Calculated properties

formula, space group, functional, tuned short-range exact-exchange admixture [%], spread Ω of the Wannier function used in the optimal tuning [Å²]
monoclinic K3RbSe4, No. 5, an optimally tuned hybrid (PBE-based), 52.4, 4.12
rhombohedral CdF6Sn, No. 148, an optimally tuned hybrid (PBE-based), 41.5, 0.56
rhombohedral GeNa2O6Te, No. 146, an optimally tuned hybrid (PBE-based), 27.1, 0.86
calcite-type BGaO3, No. 167, an optimally tuned hybrid (PBE-based), 30.2, 0.88
calcite-type CO3Zn, -, an optimally tuned hybrid (PBE-based), 31.5, 0.98
CaYAlO4, I4mm, an optimally tuned hybrid (PBE-based), 28.5, 1.12
hexagonal FLaTe, No. 194, an optimally tuned hybrid (PBE-based), 34.0, 3.78